{"compound": "Ti2NbRh3", "space_group": "P4/mmm", "system": "(110) surface, 4.1 Å film", "method": "HSE06", "work function φ [eV]": 4.15}
{"compound": "TaSn", "space_group": "P213", "system": "(001) surface, 10.8 Å film", "method": "r2SCAN", "work function φ [eV]": 4.10}
{"compound": "Mg2In5Bi", "space_group": "Pbam", "system": "(100) slab, 6.8 Å film", "method": "PBEsol", "remark": "doubtful: the cells may differ in a second way, such as a distortion that only some of them made, so their differences needn't come from the stated change", "work function φ [eV]": 4.10}
{"compound": "ZrTa5Ru6", "space_group": "P2/m", "system": "(001) slab, 20.4 Å film", "method": "r²SCAN+SOC", "work function φ [eV]": 4.68}
{"compound": "SrIrPdGa2", "space_group": "P4/nmm", "system": "(100) surface, 4.3 Å film", "method": "LDA", "work function φ [eV]": 2.91}
{"compound": "TaB", "space_group": "Cmcm", "system": "(100) surface, 4.9 Å film", "method": "PBEsol", "work function φ [eV]": 4.22, "measured": "TaB (Cmcm): work function 2.89 eV"}
{"compound": "Sc3Ru2Cu", "space_group": "P4/mmm", "system": "(110) slab, 9.1 Å film", "method": "r²SCAN-L", "work function φ [eV]": 3.95}
{"compound": "MnNiCu2", "space_group": "I-4m2", "system": "(100) surface, 5.4 Å film", "method": "PBEsol", "work function φ [eV]": 4.57}
{"compound": "Mg2Ir2Al", "space_group": "Immm", "system": "(010) surface, 11.1 Å film", "method": "WC", "work function φ [eV]": 3.96}
{"compound": "NiSeS", "system": "N_S defect in a sheet, 25% N", "method": "r2SCAN", "remark": "doubtful", "work function φ [eV]": 5.27}
{"compound": "B19 WIr", "system": "(110) slab, 10.5 Å film", "method": "r2SCAN", "work function φ [eV]": 4.59}
{"compound": "RhMn3Te8", "system": "neutral V_Mn defect in a sheet, 36-atom cell", "method": "HISS", "remark": "doubtful: this k-mesh is coarse for a metal", "work function φ [eV]": 5.12}